compound & symmetry & functional & remark & result \\
\hline
Sc$_{4}$Nb$_{4}$SnGe$_{3}$ (scandium niobium tin germanide) & I4mm, no. 107 & PET-OMAD-S (machine-learned potential) & - & highest zone-centre vibration of the computed cell 256.2 cm⁻¹ \\
zinc-blende tin carbide & - & DFT-r2SCAN & - & highest zone-centre vibration of the computed cell 647.8 cm⁻¹ \\
HfLaSrBaO$_{6}$ & Cm, no. 8 & MACE-MPA-0 (machine-learned potential) & - & highest zone-centre vibration of the computed cell 647.3 cm⁻¹ \\
ammonium chloride phase III & - & DFT-PBEsol & - & highest zone-centre vibration of the computed cell 3076 cm⁻¹ \\
SnInIBr$_{2}$ & C2/m, no. 12 & DFT-HSE06 & - & highest zone-centre vibration of the computed cell 167.9 cm⁻¹; energy of mixing from InSnI3 and InSnBr3 in the C2/m structure -0.009 meV/atom \\
AlGaSe$_{4}$ (aluminum gallium selenide) & P1, no. 1 & r²SCAN+D3(BJ) & - & highest zone-centre vibration of the computed cell 435.0 cm⁻¹; energy of mixing from GaSe2 and AlSe2 in the P-1 structure 1.476 meV/atom \\
SnSi$_{3}$ (tin silicide) & Cm, no. 8 & GFN1-xTB (tight binding) & - & highest zone-centre vibration of the computed cell 458.6 cm⁻¹ \\
Si$_{4}$Sn$_{3}$Ge & P1, no. 1 & DFT-HSE06 & - & highest zone-centre vibration of the computed cell 486.3 cm⁻¹; energy of mixing from SiGe and SiSn in the C2/c structure 15.10 meV/atom \\
PbCdS$_{2}$ (lead cadmium sulfide) & C2/m, no. 12 & rVV10 & - & highest zone-centre vibration of the computed cell 244.2 cm⁻¹ \\
ZrNbAl & I4/mmm & PET-MAD-S 1.6 (machine-learned potential) & - & highest zone-centre vibration of the computed cell 313.0 cm⁻¹ \\
MgCsRbBr$_{3}$Cl & Imm2, no. 44 & DFT-r2SCAN & - & highest zone-centre vibration of the computed cell 228.3 cm⁻¹; energy of mixing from RbCsMgCl4 and RbCsMgBr4 in the I4mm structure -7.705 meV/atom \\
Sn$_{2}$WZrSe$_{3}$S$_{5}$ & P1, no. 1 & DFT-r2SCAN & doubtful: the cells may differ in a second way, such as a distortion that only some of them made, so their differences needn't come from the stated change & highest zone-centre vibration of the computed cell 381.1 cm⁻¹ \\
α-germanium selenide & Pnma, no. 62 & r²SCAN+rVV10 & - & highest zone-centre vibration of the computed cell 235.7 cm⁻¹ \\
AlGe$_{3}$C$_{3}$N & Pm, no. 6 & DFT-HSE06 & - & highest zone-centre vibration of the computed cell 803.7 cm⁻¹ \\
STe$_{2}$ & Fmmm, no. 69 & HSE06+D3(BJ) & - & highest zone-centre vibration of the computed cell 249.4 cm⁻¹ \\
CsK$_{2}$LiCl$_{4}$ (cesium potassium lithium chloride) & Cmmm, no. 65 & DFT-r2SCAN & - & highest zone-centre vibration of the computed cell 211.1 cm⁻¹ \\